DFT results

Calculations on a-As16Se84 with r2SCAN with HSE06's shift (remark: a learned potential made the glass) yield a refractive index at 1550 nm of 2.774.
Calculations on a-Ge8S83Te9 with r2SCAN with HSE06's shift (remark: a learned potential made the glass) yield a refractive index at 1550 nm of 2.323.